Computed values

| Compound | Case | Method | Remark | Result |
|---|---|---|---|---|
| *CH3CHC(O)CHCHCHC → *CH3CHC(O)CCHCHC + *H over Ir(111) | - | RPBE//rev-vdW-DF2 | - | activation barrier from the adsorbed reactant 0.66 eV |
| *CH2CHCHCH → *CH2CHCHC + *H over Ru(10-11) | - | rev-vdW-DF2 | this method missed its lab check | activation barrier from the adsorbed reactant 0.22 eV |
| surface reaction Al(CH3)3Cl* → Al(CH3)3* + Cl* on the Al-terminated γ-TiAl(110) surface | - | RPBE//rev-vdW-DF2 | only an estimate, as no saddle converged | activation barrier from the adsorbed reactant 0.54 eV |
| MoSi2(110) surface step CH2NH(a) → CHNH(a) + H(a) (tetragonal phase, Mo/Si-terminated) | - | optB88-vdW//rev-vdW-DF2 | the same calculation in rev-vdW-DF2 missed its lab check | activation barrier from the adsorbed reactant 0.64 eV; energy of the transition state relative to the gas-phase reactant -1.44 eV |
| elementary step SiClCH3* + * → SiCH3* + Cl* on CoSi2(111) with Si termination | - | r²SCAN+rVV10//rev-vdW-DF2 | the same calculation in rev-vdW-DF2 missed its lab check | activation barrier from the adsorbed reactant 0.69 eV |
| *CH3C(CH2)OH → *CH3C(CH)OH + *H over Mo(110) | - | r²SCAN+rVV10//rev-vdW-DF2 | the same calculation in rev-vdW-DF2 missed its lab check | activation barrier from the adsorbed reactant 0.45 eV; energy of the transition state relative to the gas-phase reactant -1.66 eV |
| Ti(NH2)Br* dissociation to Ti(NH2)* + Br* on the TiN(100) surface exposing both N and Ti | - | RPBE//rev-vdW-DF2 | the top lies below the separated reactants or products | activation barrier from the adsorbed reactant 1.42 eV |
| Al–acac bond breaking (Al(acac)Cl* → AlCl* + acac*) on the Al/Ni-terminated NiAl(110) slab | acac: acetylacetonate | r²SCAN+rVV10//rev-vdW-DF2 | the same calculation in rev-vdW-DF2 missed its lab check | activation barrier from the adsorbed reactant 1.72 eV |
| *CH3N(CH)CH3 → *CH3N(C)CH3 + *H over Rh(111) | - | r²SCAN+rVV10//rev-vdW-DF2 | the same calculation in rev-vdW-DF2 missed its lab check; the slab's lower magnetic state isn't used | activation barrier from the adsorbed reactant 0.44 eV |
| formation of Mo(NH2)(OH)* from MoO(NH3)* on the Mo/N-terminated (001) surface of β-Mo2N | - | RPBE//rev-vdW-DF2 | - | activation barrier from the adsorbed reactant 1.20 eV |
| elementary step SiF2I* + * → SiF2* + I* on NbSi2(10-12) with Si termination | - | optB88-vdW//rev-vdW-DF2 | the same calculation in rev-vdW-DF2 missed its lab check | activation barrier from the adsorbed reactant 0.13 eV |
| reaction Cu(CH3N(CH3)CH2CH(CH2)O)(dmap)* → Cu(dmap)* + CH3N(CH3)CH2CH(CH2)O* on Al-terminated θ-CuAl2(001) | dmap: 1-dimethylamino-2-propoxide | r²SCAN+rVV10//rev-vdW-DF2 | the same calculation in rev-vdW-DF2 missed its lab check; a bond is so stretched that an adsorbate may be little more than its pieces; the barrier may be too low, as DFT didn't follow the whole path | activation barrier from the adsorbed reactant 0.39 eV |
| HF(a) → F(a) + H(a) dissociation step on the W(110) facet | - | RPBE//rev-vdW-DF2 | - | activation barrier from the adsorbed reactant 0.14 eV; energy of the transition state relative to the gas-phase reactant 0.10 eV |
| Al(C2H5)2F* dissociation to Al(C2H5)2* + F* on the CoAl(110) surface exposing both Al and Co | - | RPBE//rev-vdW-DF2 | further bonds break past the saddle | activation barrier from the adsorbed reactant 0.66 eV; energy of the transition state relative to the gas-phase reactant 0.12 eV |
| the reaction CCC* → C2* + C* on Si-terminated IrSi(011) (axes b < a < c) | - | r²SCAN+rVV10//rev-vdW-DF2 | the same calculation in rev-vdW-DF2 missed its lab check | activation barrier from the adsorbed reactant 1.93 eV |
| the reaction Ta(NH3)F2* → Ta(NH3)F* + F* on N-terminated ε-TaN(10-11) | - | optB88-vdW//rev-vdW-DF2 | the same calculation in rev-vdW-DF2 missed its lab check | activation barrier from the adsorbed reactant 0.90 eV |
| CH3Cl* → CH3* + Cl* step on the Si-terminated PtSi(011) slab (axes b < a < c) | - | optB88-vdW//rev-vdW-DF2 | the same calculation in rev-vdW-DF2 missed its lab check | activation barrier from the adsorbed reactant 0.47 eV; energy of the transition state relative to the gas-phase reactant 0.11 eV |
| the reaction CH3CH2C* → CH3CHC* + H* on Si-terminated C54-TiSi2(111) | - | r²SCAN+rVV10//rev-vdW-DF2 | the same calculation in rev-vdW-DF2 missed its lab check | activation barrier from the adsorbed reactant 0.63 eV |
| elementary step AlH3Br* + * → AlH2Br* + H* on Al3Ta(110) with Al termination | - | rev-vdW-DF2 | this method missed its lab check | activation barrier from the adsorbed reactant 0.23 eV |
| reaction Al(Cp)* → Al* + (Cp)* on Al-terminated Al3Ti(110) | - | rev-vdW-DF2 | this method missed its lab check | activation barrier from the adsorbed reactant 0.79 eV; energy of the transition state relative to the gas-phase reactant -1.15 eV |
| *CF2C(O)CHC(CF)O → *CC(O)CHC(CF2)O + *F over Cu(111) | - | r²SCAN+rVV10//rev-vdW-DF2 | the same calculation in rev-vdW-DF2 missed its lab check | activation barrier from the adsorbed reactant 0.60 eV |
| reaction dmbd* → CH3C(CH2)C(CH2)CH2* + H* on Al-terminated RuAl(100) | dmbd: 2,3-dimethylbutadiene | r²SCAN+rVV10//rev-vdW-DF2 | the same calculation in rev-vdW-DF2 missed its lab check | activation barrier from the adsorbed reactant 1.42 eV; energy of the transition state relative to the gas-phase reactant -0.51 eV |
| NH3* dissociation to NH2* + H* on the IrAl(110) surface exposing both Al and Ir | - | RPBE//rev-vdW-DF2 | - | activation barrier from the adsorbed reactant 1.09 eV; energy of the transition state relative to the gas-phase reactant 0.60 eV |
| cleavage of surface-bound NH into adsorbed H and N atoms on the Ru/Si-terminated (110) facet of RuSi (isostructural with CsCl) | - | rev-vdW-DF2 | this method missed its lab check | activation barrier from the adsorbed reactant 1.39 eV |